| compound | space group | case | functional | remark | result |
|---|---|---|---|---|---|
| ZnInGaO4 | R3m | substitutional chromium impurity at the gallium site, orientationally averaged, ordered configuration, 1×10²⁰ cm⁻³ defects in the +1 charge state with 2 unpaired electrons each, without scattering by free carriers | PBEsol (partly with r2SCAN force constants) + T-matrix and Boltzmann transport | the same calculation in r2SCAN missed its lab check on dopants that give free carriers; the defect's scattering is probably a little low; leaves out scattering by the defect's spin or reorientation; the real, disordered material conducts heat much less well | kL (T = 200 K) 38.3 W/(m K); kL (T = 400 K) 15.7 W/(m K); kL (T = 600 K) 9.81 W/(m K) |
| Al | Fm-3m | substitutional argon | PBEsol + defect scattering theory | - | residual resistivity per atomic percent in the dilute limit 3.97 μΩ cm per at.% |